HSEsol run on hexagonal Th7Rh3 in P6_3mc finished: formation energy from the elements = -0.69 eV per atom; vs observed: formation enthalpy = -757.3 kJ/mol, or -0.7849 eV/atom (hexagonal, 298 K)
RPBE run on hexagonal Bi3(TeO6)(BO3) in P6_3 finished: formation energy from the elements = -1.29 eV per atom